Simulation summary

According to PET-OMat-S (machine-learned potential), Co4Ga3Ge (space group P4/mmm) has a volume of 12.1 Å³ per atom. At the MACE-MPA-0 (machine-learned potential) level, Pd8AgGe2 (space group C2/m) shows a volume of 15.7 Å³ per atom. According to DFT-PBEsol, DyPdCu3Au (space group R3m) has a volume of 15.3 Å³ per atom. According to BLYP, CsInBiH (space group P3m1) has a volume of 38.0 Å³ per atom. According to rev-vdW-DF2, FeNbGe2 (space group Pmmn) (↑↑ spin arrangement) has a volume of 15.2 Å³ per atom. At the DFT-PBEsol level, Ga3AlAs4 (space group Cm) shows a volume of 22.8 Å³ per atom. According to r²SCAN+SOC, Na2Zn2GeSn (space group P-6m2) has a volume of 21.0 Å³ per atom. At the SevenNet-0 (machine-learned potential) level, Ta2Ru4NiIr (space group P4/mmm) shows a volume of 14.6 Å³ per atom. According to DFT-PBEsol, Hf5MoCo4 (space group P4/mmm) has a volume of 15.6 Å³ per atom. At the DFT-r2SCAN level, TiCr2AlC2 (space group P6_3/mmc) shows a volume of 11.3 Å³ per atom. At the DFT-PBEsol level, PdPt3Se8 (space group R-3) (+0.8% biaxial strain in the (0001) plane) shows a volume of 19.4 Å³ per atom. According to DFT-HSE06, Ti3TaC3 (space group Cmcm) has a volume of 11.5 Å³ per atom.